First-principles data

Formula & System & Theory & Remark & Result \\
\hline
adsorbate-free Mo(110) & surface Mo atom (bonded to 10 Mo, and to C of the adsorbate; level with the adsorbate-free surface's top heavy atom; one of 4 alike) beside reacted CF2 (split into CF (on Mo) and F (on Mo)), adsorbate coverage of 0.89 per nm² & RPBE ΔSCF on r²SCAN+rVV10 geometries & its lab check passed, but had no case like this; other products may be lower & core-level Mo 3d5/2 binding energy (from the Fermi level, calibrated to one measured line) 227.72 eV; core-level Mo 3d5/2 binding-energy shift (relative to the substrate's own line) -0.18 eV \\
aqueous cleavage of the As-O bond of As(OH)2-OAs(OH)2 (a cluster model of the native oxide of a III-V compound of As) by HF & microsolvated by 3 additional H2O, c(etchant) = 1 mol/L, direct path without an adduct & ωB97M-V/SMD//B3LYP-D4 & this method missed its lab check & Gibbs energy barrier at 25 °C (largest rise from the reactants or any minimum reached first) 75.4 kJ/mol; log10 of the Eyring rate per bond in s⁻¹ (25 °C, 1 mol/L of etchant) -0.4; log10 of the second-order Eyring rate constant per bond in L mol⁻¹ s⁻¹ (25 °C, dilute limit) -0.4 \\
H-elimination step cyclo[CH2CH2CH2CH2CH]* → cyclo[CH2CH2CH2CHCH]* + H* on an Ru(10-15) slab & - & r²SCAN+rVV10//rev-vdW-DF2 & not checked against measurements & reaction energy (each species adsorbed separately) -0.62 eV \\
slab model of the orthorhombic Pca21 Hf0.5Zr0.5O2 (111) surface (free-standing, 4 cation layers) & spontaneous polarization along c, Hf/Zr/Hf/Zr plane sequence, bare slab & r²SCAN+rVV10 & not checked against measurements & mean cation Bader charge in cation layer 1 (counted from the polarization's positive face) 2.64 e; mean cation Bader charge in cation layer 2 (counted from the polarization's positive face) 2.67 e; mean cation Bader charge in cation layer 3 (counted from the polarization's positive face) 2.68 e; mean cation Bader charge in cation layer 4 (counted from the polarization's positive face) 2.64 e \\
bare TiN(100) surface & bis(cyclopentadienyl)dihydridomolybdenum adsorbed, surface cell area 1.16 nm² & RPBE//r²SCAN+rVV10 & not checked against measurements; crowded by its periodic images; the adsorbed molecule has a nearly broken bond & molecular adsorption energy (negative if bound) 0.36 eV \\
elementary step Al(CH3)3Cl* + RuCl3* → Al(CH3)2Cl* + Ru(CH3)Cl3* on Al-terminated RuAl(100) & - & harmonic transition-state theory on r²SCAN+rVV10//rev-vdW-DF2 & the same calculation in rev-vdW-DF2 missed its lab check on barriers; close to its periodic image, so may depend on the cell's size; the barrier may be far too high, as the path may not begin at the reactant's lowest pose; only an estimate, as no saddle converged & log10 of the backward rate constant in s⁻¹ (300 °C, per site at unit coverages) -1.0 \\
δ-ZnCl2(100) surface & reaction Zn(NMe3)2* + 2 Cl* → Zn vacancy + ZnCl2(NMe3)2(g) at a top Zn atom (originally bonded to 4 Cl), 1.82 nm² supercell & rev-vdW-DF2//r²SCAN+rVV10 & not checked against measurements; a state may be metastable; includes a rearrangement of the surface & desorption energy of the etch product 1.35 eV \\
hydroxylated α-cristobalite SiO2(101) with 4.9 single silanols per nm² & reaction O-W(NtBu)2(NMe2)* + H2O → O-W(NtBu)2(OH)* + HNMe2 (co-reactant's ligand exchange; following O-H* + W(NtBu)2(NMe2)2 → O-W(NtBu)2(NMe2)* + HNMe2; the grafted W is bonded to one O of the surface), 1.63 nm² supercell & RPBE//r²SCAN+rVV10 & not checked against measurements & adsorption energy before reaction (negative if bound) -0.29 eV; reaction energy (from the separated reactants to the separated products) -0.04 eV; reaction energy (from the separated reactants to the separated products, at the best site found) -0.41 eV; reaction energy (from the separated reactants to the adsorbed products, before desorption) -0.12 eV; desorption energy of the gaseous product 0.08 eV \\